Simulation summary

orthorhombic Hf₂TaSn in Cmcm, No. 63 was studied in r2SCAN+SOC, where its cell volume per atom equals 20.4 Å³/atom.
tetragonal BeCu₂Cl₄ in I4̄2m, No. 121 was studied in PET-OMat-S+D3(BJ) (machine-learned potential), where its B0 equals 35 GPa.